First-principles data

DFT (PBE) run on MoRuN2 (Cmc21) finished: density of states within about 0.4 eV of the Fermi level = 0.612 states/eV per atom
DFT (PBE) run on Ba2FeNbO6 (P4/mmm, no. 123), ordered P4/mmm structure with 67% unlike-atom pairs finished: density of states within about 0.4 eV of the Fermi level = 0.168 states/eV per atom, spin polarisation near the Fermi level = -40.10 %, largest spin moment on one atom = 3.839 μB
DFT (PBEsol) run on Hf2ZrCN2 (C2, no. 5), biaxial ε∥ = +2.4%, (001) plane finished: density of states within about 0.4 eV of the Fermi level = 0.279 states/eV per atom
DFT (PBEsol) run on Sc3Co2Si3 (Cmcm, no. 63), at 5 gigapascals finished: density of states within about 0.4 eV of the Fermi level = 0.659 states/eV per atom
rev-vdW-DF2 run on Sn2Si4C5Ge (Cm), +2.25% shear strain between [010] and [100] finished: density of states within about 0.4 eV of the Fermi level = 0.113 states/eV per atom, energy relative to the unstrained cell = 1.940 meV/atom, shear stress = 1.956 GPa
vdW-DF run on Ag2V3S6Te (P-62m, no. 189), -2.4% uniaxial strain parallel to [1-100] finished: density of states within about 0.4 eV of the Fermi level = 0.448 states/eV per atom
r2SCAN meta-GGA run on Cu4Ga2O7 (P6_3/mmc, no. 194) finished: density of states within about 0.4 eV of the Fermi level = 0.505 states/eV per atom, spin polarisation near the Fermi level = -77.49 %, largest spin moment on one atom = 0.635 μB
DFT (PBEsol) run on Al3V3N8 (P-6, no. 174), -1.6% uniaxial strain parallel to [1-100] (remark: doubtful) finished: density of states within about 0.4 eV of the Fermi level = 0.163 states/eV per atom
rSCAN run on BeB12C2 (R-3m) finished: density of states within about 0.4 eV of the Fermi level = 0.188 states/eV per atom
rev-vdW-DF2 run on Nb4AlC3 MAX phase finished: density of states within about 0.4 eV of the Fermi level = 0.291 states/eV per atom
r2SCAN meta-GGA run on TaNbSSe3 (P3m1), -1.5% biaxial strain in the (0001) plane (remark: doubtful) finished: density of states within about 0.4 eV of the Fermi level = 0.644 states/eV per atom
DFT (PBEsol) run on ScNi6AsP3 (P-6m2, no. 187), -1.2% uniaxial strain parallel to [0001] finished: density of states within about 0.4 eV of the Fermi level = 0.563 states/eV per atom
r2SCAN meta-GGA run on GeTaCSn (P3m1, no. 156) finished: density of states within about 0.4 eV of the Fermi level = 0.450 states/eV per atom
DFT-LDA run on Nb3WSi8 (Immm), on the lattice of Mo3WSi8 finished: density of states within about 0.4 eV of the Fermi level = 0.278 states/eV per atom
DFT (PBEsol) run on PdCo2NiSi8 (C2/m, no. 12) finished: density of states within about 0.4 eV of the Fermi level = 0.207 states/eV per atom
AM05 run on InAgO (Cmme, no. 67) (remark: doubtful: the average over energy may be far from the value at the Fermi level itself, and can even change the other way) finished: density of states within about 0.4 eV of the Fermi level = 0.130 states/eV per atom